Simulation summary

## In-Ga-O in the amorphous phase (In:Ga at. ratio 1:2), In atom (bonded to 5 O at 2.05 to 2.25 Å), defect-free, melt-quenched sample 4
r2SCAN with semicore states results
remark: such values missed their lab check, which had only other elements; a learned potential made the glass
¹¹⁵In nuclear quadrupole coupling constant (C_Q): -170 MHz

## reaction Si3H8* → SiH3SiHSiH3* + H* on Si-terminated PtSi(011) (axes b < a < c) precovered with 3.8 CH3 per nm², in-plane cell area 1.58 nm²
rev-vdW-DF2 results
Si-H separation at the saddle point for the dissociating bond: 1.64 Å
modulus of the imaginary harmonic frequency of the transition structure on a rigid slab: 202 cm^-1
net adsorbate charge at the transition state from Bader analysis: -0.21 e
ZPE difference between transition state and initial state: -0.07 eV

## wurtzite GaN (P6_3mc), arsenic–calcium defect pair (AsN–CaGa), charge +2, spin 1/2, about C1 symmetry, nucleus: Ga with 3 N at 1.90 to 1.94 Å and 1 As at 2.38 Å, 2.38 Å from the atom with the most spin
r2SCAN on HSE06 geometries results
remark: the isotropic part lacks core polarization; in a test radical the isotropic part was over 25% off the all-electron value
⁶⁹Ga isotropic hyperfine coupling: -7.41 MHz
axial hyperfine coupling constant b of ⁶⁹Ga (with A∥ = a + 2b): 16.2 MHz

## solid Zn4(C4H10NO)4(Me)4 (C4H10NO has SMILES CCN([O-])CC), crystal of discrete molecules packed in P21/c, 4 f.u. in the primitive cell
rev-vdW-DF2 results
nearest Zn–C distance between neighboring molecules: 3.84 Å

## a single Pd adatom at a close-packed step of Nb(110)
transition-state theory on PBEsol results
remark: the same calculation in r2SCAN+rVV10 missed its lab check on barriers; the prefactor is assumed, and may be tenfold off
per-path rate constant for interlayer exchange down the step at 25 °C: 0.051 s⁻¹
per-path rate constant for interlayer exchange down the step at 100 °C: 26 s⁻¹
per-path rate constant for interlayer exchange down the step at 250 °C: 32000 s⁻¹
per-path rate constant for interlayer exchange down the step at 400 °C: 1.6e+06 s⁻¹

## clean RuAl(110), ordered monolayer of the carboxylic acid C12H25NO2 (R-COOH → RCOO* + ½ H2, R = 11-aminoundecyl)
rev-vdW-DF2 results
remark: this kind of calculation missed its lab check; r2SCAN+rVV10's magnetism here may be an artefact
packing density with the lowest energy per molecule among 3.19, 3.99 and 5.32: 5.32 molecules/nm²

## gas-phase dissociative ionization e⁻ + MgCp(tBu) → Mg(tBu) + Cp⁺ + 2 e⁻
r2SCAN-D4//ωB97X-D3(BJ) results
remark: not checked against measurements
thermochemical threshold at 0 K: 11.59 eV

## decomposition of SiHI2* to SiI2* + H* over silicon-terminated Mo3Si(110) with preadsorbed oxygen (5.9 atoms/nm²), in-plane cell area 1.35 nm²
harmonic transition-state theory on rev-vdW-DF2 results
remark: this method missed its lab check on clean surfaces' barriers; the layer rearranges into a higher form than its reference, and a lower one may exist; an adsorbed state may be short-lived
base-10 logarithm of the per-site reverse rate constant in s⁻¹ at 300 °C and unit coverages: 9.1